Formula & Space group & Functional & Elastic Debye temperature [K] \\
\hline
RhIn2 & P4/mmm & BEEF-vdW & 252.6 \\
RuAuZn2 & Fm-3m & GGA-PBEsol & 317.0 \\
Ga$_2$Al$_4$N$_3$As$_3$ & Cm & GGA-PBEsol & 428.0 \\
Lu4CS2 & Cmmm & GGA-PBEsol & 313.1 \\